First-principles data

Q: What does HSE06 give for PbTl2Rb2Cl6 (No. 12)?
A: The theoretical band-gap energy is 4.2 eV.

Q: What does GW (G0W0@r2SCAN) give for tetragonal Ta2Bi2SrO9?
A: The theoretical band-gap energy is 3.7 eV.
When Ta2Bi2SrO9 (Cmc21) is measured, the band gap is 3.94 eV (photoconductivity).

Q: What does HSE06 give for LaPb2NaCl8 (No. 10)?
A: The theoretical band-gap energy is 4.6 eV.

Task: estimate the HSE06 result for BaAgF5 (P-1).
Answer: theoretical band-gap energy 3.0 eV

Task: estimate the HSE06 result for TiNiLa2O6 (No. 148).
Answer: theoretical band-gap energy 4.5 eV

Task: estimate the HSE06 result for YBi2O4Se (P4/mmm).
Answer: theoretical band-gap energy 0.0 eV

Q: What does HSE06 give for Cd2Si2As3P (C2)?
A: The theoretical band-gap energy is 1.7 eV.

Q: What does r²SCAN give for RhMgCuO4 (No. 74)?
A: The theoretical band-gap energy is 0.0 eV.

Q: What does HSE06 give for SbPO4 (No. 62)?
A: The theoretical band-gap energy is 5.1 eV.

Q: What does HSE06 give for RbSO2Br (Pmmn)?
A: The theoretical band-gap energy is 2.7 eV.

Task: estimate the HSE06 result for Nb2HgO6 (No. 12).
Answer: theoretical band-gap energy 3.6 eV

Q: What does HSE06 give for LiTiV2O6 (P1)?
A: The theoretical band-gap energy is 2.2 eV.

Task: estimate the HSE06 result for RhGeTe3 (No. 148).
Answer: theoretical band-gap energy 0.6 eV

Q: What does HSE06 give for C17H12FNO3 (No. 4)?
A: The theoretical band-gap energy is 3.6 eV.

Q: What does HSE06 give for NaFeZr2F11 (C2/m)?
A: The theoretical band-gap energy is 3.8 eV.

Task: estimate the r²SCAN result for Sc3ON2 (No. 71).
Answer: theoretical band-gap energy 0.0 eV